Simulation summary

Ga4SiS4 (I-4) by HSE06 → computed energy band gap 3.1 eV